Simulation summary

transition-state theory on rev-vdW-DF2//r²SCAN+rVV10 predicts that tetrakis(dimethylamido)hafnium adsorbed on a full inhibitor layer of butylamine (bound by BuNH2 → C4H10N* + ½ H2; 2.5 per nm²), less one molecule per cell, on pristine Ru(0001) (1.57 nm² supercell) (remark: not checked against measurements; with estimated vibrations) has a molecular desorption activation energy from the local Arrhenius slope at 250 °C of 1.38 eV, a base-10 logarithm of the rate constant for desorption of the intact molecule in s⁻¹ at 150 °C of 7.1, a base-10 logarithm of the rate constant for desorption of the intact molecule in s⁻¹ at 250 °C of 10.3 and a base-10 logarithm of the rate constant for desorption of the intact molecule in s⁻¹ at 350 °C of 12.4.
LAK on r²SCAN geometries gives a Zn atom (neighbours O at 1.94, 1.99 and 2.01 Å; H at 1.69 Å; nearest metal Zn at 2.59 Å; 1.69 Å from the defect) at interstitial H (charge -1; as H on metal; nearest metals Zn at 1.7 Å, Zn at 1.7 Å, Zn at 2.6 Å, Ga at 2.6 Å and Zn at 3.4 Å) in a-GaZnO (Ga:Zn = 1:2) (remark: such values missed their lab check; a learned potential made the glass; usually not the lowest form at this charge; the sign means little, as η is near 1) a ⁶⁷Zn NMR quadrupolar coupling parameter C_Q of 17.1 MHz and an EFG asymmetry parameter η of 0.92.
rev-vdW-DF2 on r²SCAN+rVV10 geometries predicts that the reaction Al-O + HF → Al-F + H-O of one molecule with one Al-O bond in a-Al2SiO5 (bond selected as typical, Al–O distance 1.75 Å, first shell of 4 O for the attacked Al and 3 Al for the leaving O, Al–O–Al angles involving the bond 93°, 146°) (remark: the same calculation in r2SCAN+rVV10 missed its lab check on reaction energies; a learned potential made the glass; other bonds change too; the search is unsure in glasses with a metal) has an energy of the product minus that of the free molecule plus the empty glass of -0.34 eV.
B2GP-PLYP-D3(BJ)//ωB97X-D3(BJ) gives the gas-phase dissociative electron attachment e⁻ + n-C3F7OCF=CF2 → CF3CF2CFOCFCF2 + F⁻ (parent molecule: perfluoro(propyl vinyl ether)) (remark: not checked against measurements) a 0 K thermochemical threshold energy of 1.69 eV.
transition-state theory on rev-vdW-DF2//r²SCAN+rVV10 predicts that MoCl5 adsorbed on a full inhibitor layer of pyrrole (bound by pyrrole → C4H4N* + ½ H2; 3.9 per nm²) on TiN(100) (clean surface) (surface cell area 1.78 nm², p = 10 Pa) (remark: not checked against measurements; with estimated vibrations) has a log10 θeq of the intact molecule at 400 °C, neglecting reactions of -3.8.
LAK on r²SCAN geometries predicts that an O atom (bonded to 3 In and 1 Ga; to 2 In and 1 Ga without the defect; 2.67 Å from the defect) at interstitial H (charge -1; as H on metal; nearest metals Ga at 1.5 Å, In at 2.3 Å, In at 2.5 Å, In at 3.3 Å and Ga at 3.4 Å) in a-InGaO (In:Ga = 3:1) (remark: such values missed their lab check; a learned potential made the glass; usually not the lowest form at this charge; includes a lasting rearrangement of the glass) has a ¹⁷O quadrupole coupling C_Q (eQV_zz/h) of -3.46 MHz.
DD-PBE0 on HSE06 geometries gives the point defect C_{i} in 2H-AlN (charge 0, spin 1, about Cs symmetry, nucleus: Al with 4 N at 1.81 to 1.87 Å, 2.81 Å from the atom with the most spin) (remark: the ground state is unsure) a ²⁷Al quadrupolar coupling constant of 6.46 MHz and an atomic spin population (Voronoi partitioning) of 0.043 electrons.
B3LYP-D4/C-PCM gives the AlN model cluster Al(OH)2(H2O)-NHAl(OH)2(H2O) at the second transition state of its aluminum–nitrogen bond scission by NH3 in aqueous medium (3 further explicit waters, etchant at 1 mol/L, a path on which the metal first binds the new group; at this point: Al-N breaks) an Al(central)–N(leaving) bond length of 2.988 Å and an unsigned wavenumber of the imaginary mode of 150 cm⁻¹.
B2GP-PLYP-D3(BJ)//ωB97X-D3(BJ) gives the gas-phase dissociative ionization e⁻ + MgCp(NCO) → MgCp⁺ + NCO + 2 e⁻ (remark: not checked against measurements) a 0 K thermochemical threshold energy of 11.55 eV.
rev-vdW-DF2 gives SiHBr3 adsorbed on Si-terminated hexagonal MoSi2(10-11) a length of the longest Br-Si bond within the adsorbed species of 2.23 Å and a length of the Si–H bond in the adsorbed state of 1.48 Å.
r²SCAN+rVV10 gives the reaction [C4H9O3P]H* + MoCl5 → [C4H9O3P]MoCl4* + HCl at a full inhibitor layer of butylphosphonic acid (bound by BuPO3H2 + OH* → PC4H10O3* + H2O; 0.7 per nm²) on model SiOCH: methylated a-SiO2, 2.8 Si-CH3 nm⁻², 1.4 OH nm⁻² (1.45 nm² supercell) (remark: not checked against measurements; one patch of a glass that a learned potential made; the slab may have a lower form) a TS energy relative to separated reactants of -0.50 eV and an activation barrier relative to the adsorbed state of 0.93 eV.
r²SCAN gives a free-standing wire, 0.83 nm across and running along [100], of Rh [Fm-3m, no. 225] (15 atoms per unit cell) (remark: this method missed its lab check on elements' work functions; magnetic here, unlike the bulk, perhaps spuriously) a work function Φ of 4.45 eV.